adsorbate-free buckled-dimer Si(100)-p(2×2) surface, one impact of a neutral 75 eV Ar atom, incidence along the surface normal, lateral distance 1.79 Å to an Si atom at the top and 0.84 Å to an Si atom 1.4 Å below the top, slab temperature 0 K | r2SCAN molecular dynamics (remark: not checked against measurements; the slab is thin for this impact; one trajectory, not a mean) | kinetic energy of the reflected Ar: 2.28 eV | share of its energy that the reflected Ar keeps: 3.0 % | exit angle of the reflected Ar (from the normal): 10 degrees | scattering angle of the reflected Ar (from its incident direction): 170 degrees
adsorbate-free buckled-dimer Ge(100)-p(2×2) surface, one impact of a neutral 15 eV Ar atom, θ_in = 0°, aimed 0.1 Å from the midpoint of the largest gap between the top atoms, along a line 1.88 Å from Ge 1.6 Å deeper than the top and 0.26 Å from Ge 3.0 Å deeper than the top, surface at 0 K | r2SCAN molecular dynamics (remark: not checked against measurements; one trajectory, not a mean) | kinetic energy of the reflected Ar: 3.08 eV | share of its energy that the reflected Ar keeps: 20.5 % | exit angle of the reflected Ar (from the normal): 33 degrees | scattering angle of the reflected Ar (from its incident direction): 147 degrees